Simulation summary

compound, symmetry, system, method, remark, result
MoSi₆W₂, C222, "(100) biaxial strain, ε = +1.6%", r²SCAN, -, "total energy per atom referenced to zero strain 10.83 meV atom⁻¹; average in-plane normal stress (+ tensile, − compressive) 7.987 GPa"
HfO₆SnZn₂, R3, "(0001) biaxial strain, ε = +2%", GGA-PBEsol, -, total energy per atom referenced to zero strain 9.380 meV atom⁻¹
hexagonal trisodium antimonide, P6₃/mmc, "(11-20) biaxial strain, ε = +1.2%", GGA-PBEsol, -, "total energy per atom referenced to zero strain 0.553 meV atom⁻¹; average in-plane normal stress (+ tensile, − compressive) 0.527 GPa"
ordered Sn₀.₅Ge₀.₅, Cm, "(001) biaxial strain, ε = -1%", PET-OMat-S (machine-learned potential), -, "total energy per atom referenced to zero strain 1.039 meV atom⁻¹; average in-plane normal stress (+ tensile, − compressive) -0.687 GPa"
AlAs₂Ga₂P, I-4m2, "(001) biaxial strain, ε = +1%", GGA-PBE, -, "total energy per atom referenced to zero strain 1.485 meV atom⁻¹; average in-plane normal stress (+ tensile, − compressive) 1.106 GPa"
vacancy-ordered double perovskite Rb2SnCl6, Fm-3m, +1.5% uniaxial strain along [110], r²SCAN, -, "total energy per atom referenced to zero strain 0.391 meV atom⁻¹; σ (uniaxial, tension positive) 0.275 GPa"
ordered GaTe₀.₅Se₀.₅, P3m1, "(0001) biaxial strain, ε = -1.6%", r2SCAN+D3(BJ), -, "total energy per atom referenced to zero strain 5.094 meV atom⁻¹; average in-plane normal stress (+ tensile, − compressive) -1.847 GPa"
hexagonal-diamond Ge, P63/mmc, "+3.6% biaxial strain in the (10-10) plane, other dimensions held", Tersoff (force field), -, "total energy per atom referenced to zero strain 31.95 meV atom⁻¹; average in-plane normal stress (+ tensile, − compressive) 5.814 GPa"
FeMnNi₂, Pmmm, strained +3.38% in shear between [001] and [010], MEAM (force field), -, total energy per atom referenced to zero strain 3.233 meV atom⁻¹; σ_shear 2.643 GPa
GeO₈SiSn₂, Pmmm, [100] axis strained uniaxially by +1.6%, MACE-MPA-0 (machine-learned potential), -, "total energy per atom referenced to zero strain 2.478 meV atom⁻¹; σ (uniaxial, tension positive) 4.550 GPa"
MgMn₆Sn₆, P6/mmm, "under biaxial strain of +2% in the (0001) plane, other dimensions fixed", MACE-MPA-0 (machine-learned potential), -, "total energy per atom referenced to zero strain 7.053 meV atom⁻¹; average in-plane normal stress (+ tensile, − compressive) 2.911 GPa"
HfN₃Nb₂, I4/mmm, [001] axis strained uniaxially by -1%, PET-MAD-S 1.6 (machine-learned potential), -, "total energy per atom referenced to zero strain 1.411 meV atom⁻¹; σ (uniaxial, tension positive) -4.035 GPa"
Cl₂IPSc₂, -, "two-dimensional crystal, +1.5% in-plane biaxial strain", GGA-PBEsol, -, total energy per atom referenced to zero strain 1.688 meV atom⁻¹; average in-plane stress (tensile positive) 1.125 N/m
Cu₆TaTi, Pmm2, strained +3.6% in shear between [100] and [001], EAM (force field), doubtful: it relaxed to a cell whose proportions differ from the given one's by over 8%, total energy per atom referenced to zero strain 1.514 meV atom⁻¹; σ_shear 1.040 GPa
Al₄Ni₃Pt, Pm, "ε = +3% along [010], all other strain components zero", SevenNet-0 (machine-learned potential), -, "total energy per atom referenced to zero strain 7.813 meV atom⁻¹; σ (uniaxial, tension positive) 6.326 GPa"
O₁₃Ta₆, C2/m, "(001) biaxial strain, ε = +2.4%", GGA-PBE, doubtful, total energy per atom referenced to zero strain 18.28 meV atom⁻¹
SSb₂SeTe, R3m, "(0001) biaxial strain, ε = -2.25%", r2SCAN+rVV10, -, "total energy per atom referenced to zero strain 9.064 meV atom⁻¹; average in-plane normal stress (+ tensile, − compressive) -2.347 GPa"
AuCuLa₂Se₄, Pma2, "under biaxial strain of -3.6% in the (001) plane, other dimensions fixed", MACE-MPA-0 (machine-learned potential), -, "total energy per atom referenced to zero strain 23.30 meV atom⁻¹; average in-plane normal stress (+ tensile, − compressive) -4.467 GPa"
La3FeAl2O9, P4/mmm, -2% uniaxial strain along [001], PET-OMat-S (machine-learned potential), -, "total energy per atom referenced to zero strain 3.805 meV atom⁻¹; σ (uniaxial, tension positive) -5.486 GPa"
KLaTe₂, R-3m, [1-100] axis strained uniaxially by -3%, r2SCAN+rVV10, -, "total energy per atom referenced to zero strain 4.570 meV atom⁻¹; σ (uniaxial, tension positive) -1.222 GPa"
rock-salt TiN, Fm-3m, -1% uniaxial strain along [110], PET-OMAD-S (machine-learned potential), -, "total energy per atom referenced to zero strain 1.114 meV atom⁻¹; σ (uniaxial, tension positive) -3.833 GPa"
Fe₃NV, P4/mmm, "(110) biaxial strain, ε = -1.5%", LDA, doubtful, "total energy per atom referenced to zero strain 8.310 meV atom⁻¹; average in-plane normal stress (+ tensile, − compressive) -9.038 GPa"
AlCu₂Ni, Cmmm, "(010) biaxial strain, ε = +1.5%", EAM (force field), doubtful: it relaxed to a cell whose proportions differ from the given one's by over 8%, "total energy per atom referenced to zero strain 0.844 meV atom⁻¹; average in-plane normal stress (+ tensile, − compressive) 0.649 GPa"
Cl₃Li₂N₃NaSc₃, Cm, "(010) biaxial strain, ε = -1.2%", PET-OMat-S (machine-learned potential), -, "total energy per atom referenced to zero strain 1.820 meV atom⁻¹; average in-plane normal stress (+ tensile, − compressive) -1.597 GPa"
alpha-lithium aluminium oxide, R-3m, [0001] axis strained uniaxially by +1%, PBE+D3(BJ), -, "total energy per atom referenced to zero strain 0.615 meV atom⁻¹; σ (uniaxial, tension positive) 2.574 GPa"
Ni3Zn3Sn2, Pmm2, -2% uniaxial strain along [001], MACE-MPA-0 (machine-learned potential), -, "total energy per atom referenced to zero strain 1.113 meV atom⁻¹; σ (uniaxial, tension positive) -1.245 GPa"
indium monoantimonide, -, [111] axis strained uniaxially by -1.6%, LDA, -, "total energy per atom referenced to zero strain 1.808 meV atom⁻¹; σ (uniaxial, tension positive) -1.111 GPa"
Pb2Sn4S3Se3, P2/m, -0.8% biaxial strain in the (001) plane, GGA-PBE, -, "total energy per atom referenced to zero strain 0.882 meV atom⁻¹; average in-plane normal stress (+ tensile, − compressive) -0.648 GPa"
Al₂Ga₅InN₈, I-4m2, "(001) biaxial strain, ε = +1%", MACE-MPA-0+D3(BJ) (machine-learned potential), -, "total energy per atom referenced to zero strain 1.437 meV atom⁻¹; average in-plane normal stress (+ tensile, − compressive) 2.025 GPa"
BiFe₂O₆Sb, Cm, "under biaxial strain of +2% in the (100) plane, other dimensions fixed", SevenNet-0 (machine-learned potential), -, "total energy per atom referenced to zero strain 4.697 meV atom⁻¹; average in-plane normal stress (+ tensile, − compressive) 2.569 GPa"
AlGa₂In₃N₆, P31m, [0001] axis strained uniaxially by -3%, MACE-MPA-0 (machine-learned potential), -, "total energy per atom referenced to zero strain 9.873 meV atom⁻¹; σ (uniaxial, tension positive) -7.588 GPa"
FeMnNi₅Pt, Immm, [001] axis strained uniaxially by +2%, SevenNet-0 (machine-learned potential), -, "total energy per atom referenced to zero strain 1.608 meV atom⁻¹; σ (uniaxial, tension positive) 2.266 GPa"